Formula, Case, Functional, Remark, ΔEf w.r.t. 0.5 SrTiO3 + 0.5 PbTiO3 (both perovskite) [meV per formula unit]
perovskite (SrTiO3)_8 containing 4 substitutional Pb at Sr positions, "one quasi-random cell, stress-free", r²SCAN+rVV10, not checked against measurements, 18.8